Calculated properties

Task: estimate the PET-OMat-S (machine-learned potential) result for Sc₅Fe₄Ga (P4/mmm).
Answer: formation enthalpy -0.2 eV atom⁻¹

Q: What does GLLB-SC give for SrPtF₆ (Fm3̄m) (+3% biaxial strain in the (001) plane)?
A: The calculated minimum direct band gap is 4.515 eV.